First-principles data

At the r2SCAN level, silicon substituting for aluminum at the Σ9 (221)[1-10] symmetric tilt grain boundary in CsCl-type RuAl (most favorable segregation site, 1 solute per 0.80 nm²) shows a minimum Si-Ru distance from the solute of 2.27 Å, a minimum Si-Al distance from the solute of 2.75 Å, a q_Bader of the Si solute of 0.70 e and a Voronoi volume VV of solute Si of 12.3 Å³. According to r2SCAN, Si at the (11-22)[1-100] symmetric tilt grain boundary in hcp Ru (most stable site, one solute atom per 0.95 nm²) has a minimum Si-Ru distance from the solute of 2.49 Å, a q_Bader of the Si solute of 0.38 e and a Voronoi volume VV of solute Si of 13.7 Å³.